We ran HSE06 with spin-orbit coupling on BaSn2 in P-3m1 and found that its band gap by HSE06 with spin-orbit coupling is 0.00 eV and its inversion energy by HSE06 (negative if inverted) is -1.52 eV.
When SnMgCa in F-43m is calculated with r2SCAN meta-GGA, the net moment is 0.00 μB per atom.
We ran r2SCAN meta-GGA on PtNi8 (101) in I4/mmm and found that its surface energy is 2.36 J/m².
We ran r²SCAN+rVV10 with the gap of HSE06, with independent particles on half-Heusler BiCoHf and found that its film's extinction coefficient k at 365 nm is 2.84 and its film's refractive index n at 365 nm is 4.31.